1. antifluorite Mg2Ge (Fm-3m): r2SCAN ΔE_f -0.4 eV/atom [experimental value: formation enthalpy -115 kJ/mol (CaF2 type (C1), 298 K)]
2. monoclinic Sc₂WC₂ (C2/m): PBEsol ΔE_f -0.5 eV/atom
3. monoclinic NiTi₂O₂(PO₄)₂ (P2₁/c): r2SCAN+U ΔE_f -2.7 eV/atom
4. Cu2SiS3 (Cmc21): HSE06+D3 ΔE_f -0.6 eV/atom
5. cubic La₂Bi₂O₇ (Fd3̄m): r2SCAN ΔE_f -2.3 eV/atom
6. rhombohedral La₂PbO (R3̄m): HSE06 ΔE_f -1.7 eV/atom
7. rhombohedral ZnBeS₂ (R3m): r2SCAN ΔE_f -1.1 eV/atom
8. Sc3MgAg4 (P4/mmm): r2SCAN ΔE_f -0.3 eV/atom
9. tetragonal Ti₂Ge (I4/mcm): r2SCAN ΔE_f -0.6 eV/atom
10. tetragonal MnCu (P4/mmm): r2SCAN ΔE_f 0.0 eV/atom
11. tetragonal Pt₈Ga₂As (P4/mmm): r2SCAN ΔE_f -0.4 eV/atom
12. monoclinic MgSbF₅ (P2₁/c): r2SCAN+rVV10 ΔE_f -3.1 eV/atom
13. tetragonal Sc₂In₃ (P4/m): PBEsol ΔE_f -0.5 eV/atom
14. orthorhombic Sc₂SiSe (Cmcm): r2SCAN ΔE_f -1.4 eV/atom
15. tetragonal SrNi₂As₂ (I4/mmm): r2SCAN ΔE_f -0.7 eV/atom
16. CaPr2Cu4P4 (P-3m1): r2SCAN ΔE_f -1.0 eV/atom